First-principles data

Cl_O substitution in the TiN(001)/amorphous ZrO2/TiN(001) sandwich containing 5.2 extra O per nm², 2.1 Å from the terminating plane of the electrode at interface 1, local bonding 1 Ti + 2 Zr, density per area 8.6×10¹³ cm⁻²; PBEsol (remark: one site in one model); number of electrons donated to the metal gate by the defect, Bader partitioning: 0.26; QTAIM atomic charge of Cl: -0.64 e
interstitial O in a stack of amorphous Al2O3 between TiN(001) electrodes with 5.2 more O per nm², 3.6 Å from the electrode's outer plane at interface 1, in the amorphous Al2O3, 8.6×10¹³ per cm²; HSE06 (remark: one site in one model; includes another atom's leaving its site); number of electrons donated to the metal gate by the defect, Bader partitioning: -0.78; nearest-neighbor distance of the O atom, to Al: 1.790 Å; QTAIM atomic charge of O: -1.70 e
C_i in an m-HfO2(010) stack between TiN(001) electrodes with 7.5 O/nm² in excess, separation of 0.7 Å from the electrode's top atomic plane facing interface 1, areal concentration 9.4×10¹³ cm⁻²; HSE06 (remark: one site in one model); number of electrons donated to the metal gate by the defect, Bader partitioning: 0.77; QTAIM atomic charge of C: 0.92 e